DFT results

| compound | symmetry | case | functional | remark | result |
|---|---|---|---|---|---|
| diplutonium trioxide (Pu$_{2}$O$_{3}$) | P$\bar{3}$m1 | (10$\bar{1}$1) surface, 8.5 Å film | vdW-DF2 | - | maximum site-projected spin moment 5.043 μB |
| InAl3As2Sb2 | R3m | (11-20) surface, 4.3 Å film | DFT-LDA | doubtful: it includes the strain energy of another functional's geometry | E$_{surf}$ 0.59 J/m² |
| K$_{2}$NiO$_{2}$ | - | (110) film, about 11 Å thick | r²SCAN | - | maximum site-projected spin moment 1.296 μB |
| FePdNi | I4mm | - | r²SCAN | - | unit cell dimension a 2.657 Å; cell parameter along the c axis 10.71 Å |
| MgY2S3 | I4/mmm | (110) surface, 10.7 Å film | HSE | doubtful: it includes the strain energy of another functional's geometry | E$_{surf}$ 0.61 J/m² |
| Nb6O | C2/m | C substituting for O, 1 in 4 | r²SCAN | - | substitutional energy 3.19 eV |
| Sr$_{2}$MgIr$_{4}$Sn$_{3}$ | P$\bar{4}$m2 | aluminum incorporated on the tin sublattice (5-fold site), 16.7% Al | r²SCAN | - | density of states within about 0.4 eV of the Fermi energy 0.376 states/eV per atom |
| Cd$_{5}$HgS$_{3}$TeSe$_{2}$ | Cm | - | r²SCAN | - | effective mass of electrons 0.09 m0 |
| Ti3MoCu2 | P4/mmm | (101) surface, 11.8 Å film | HSE | - | electron work function 3.91 eV |
| Hf$_{2}$Co$_{6}$B | - | (111) film, about 9 Å thick (on the ordered crystal's own axes) | HSE | - | calculated band gap 0.00 eV |
| Ag6Cu5Al | Amm2 | neutral Ag vacancy (next to 6 Ag and 6 Cu), 36-atom cell | GGA-PBEsol | - | density of states within about 0.4 eV of the Fermi energy 0.316 states/eV per atom |
| Pd$_{9}$AuSn$_{2}$ | P4/mmm | neutral antisite gold on the tin sublattice, 24-atom cell | rVV10 | - | density of states within about 0.4 eV of the Fermi energy 0.867 states/eV per atom |
| BaSrNCl | R3m | (11$\bar{2}$0) surface, 11.8 Å film | r²SCAN | - | conduction band minimum below the vacuum level 1.08 eV |
| RhCu4Zn5 | P4/mmm | (110) surface, 8.3 Å film | r²SCAN | - | E$_{surf}$ 1.42 J/m² |
| Y$_{2}$ScGe$_{2}$ | P4/mbm | (100) surface, 10.9 Å film | HSE | doubtful: it includes the strain energy of another functional's geometry | E$_{surf}$ 1.55 J/m² |
| NaLiTe | P4/nmm | (100) surface, 9.0 Å film | sX-LDA | - | VBM depth below vacuum 4.97 eV |